Calculated properties

optB88-vdW predicts that HfZrCl8 (P-1) (-1.2% biaxial strain in the (100) plane) (remark: doubtful) has an electron band mass of 4.72 m_0.

DFT (PBE) gives MgCd$_3$Zn$_2$S$_6$ (P3m1, trigonal) (+1.5% uniaxial strain along [1-100]) a cell length a of 4.077 Å, a lattice constant c of 19.88 Å, a mass density of 4.018 g/cm^3, an average nearest-neighbour interatomic distance of 2.453 Å, a minimum distance from Mg to its nearest neighbors of 2.459 Å and a distance from magnesium to the furthest atom in its first coordination sphere of 2.474 Å.

WC predicts that GaAl$_2$Sb$_3$ (P3m1, trigonal) has a calculated bandgap energy of 0.29 eV.

DFT (PBEsol) predicts that HfTaNbSi$_6$ (P2, monoclinic) has a cell volume per atom of 14.8 Å^3/atom.